First-principles data

amorphous indium gallium zinc oxide with an atomic ratio of In:Ga:Zn = 2:1:3, In atom (with a share of the trapped electrons; neighbours O at 2.16, 2.23, 2.27, 2.31 and 2.44 Å; nearest metal Zn at 2.71 Å; 1.89 Å from the defect) at an O vacancy (charge 0; the missing O was bonded to 2 In and 1 Zn; nearest metals Zn at 1.7 Å, In at 1.9 Å, In at 2.1 Å, In at 3.3 Å and Zn at 3.5 Å) by HSE06 ΔSCF on r2SCAN geometries (remark: not checked against measurements; a learned potential made the glass; it may ionize in a larger cell) -> In 3d XPS binding energy shift vs. the mean over In atoms in the defect-free film -0.47 eV
N on O's site in amorphous In-Ga-Zn oxide (In:Ga:Zn = 2:3:1), charge +1, as N bonded to an O, with O bonded to In at 2.14 Å, In at 2.21 Å, and N bonded to Ga at 1.89 Å, Ga at 1.95 Å, In at 2.23 Å by r2SCAN meta-GGA (remark: a learned potential made the glass) -> bond length d(O-N) 1.498 Å, harmonic frequency of the defect's highest localized mode with the host clamped 843 cm-1, Bader charge of that O -0.87 e, Bader charge of that N -0.93 e